LAK with a full core hole on r2SCAN geometries gives an O atom (neighbours Ga at 1.86 Å (which has 4 O), Zn at 2.06 Å (5 O), In at 2.22 Å (6 O)) in amorphous InGaZnO4 generated with a cooling rate of 270 K/ps (pristine structure from quench run 7, 1 eV line broadening, absolute energy scale set by the measured peak of ZnO) (remark: not checked against measurements; a learned potential made the glass) an O K-edge absorption intensity at the top of peak 1 of 4 (as a cross section) of 1.20 Mb, a cross section at the 2nd of 4 maxima in the O K-edge NEXAFS of 0.80 Mb, an O K-edge XANES peak cross-section (peak 3 of 4) of 0.48 Mb and an O K-edge NEXAFS peak height (absolute cross section, 4th of 4 peaks) of 0.36 Mb.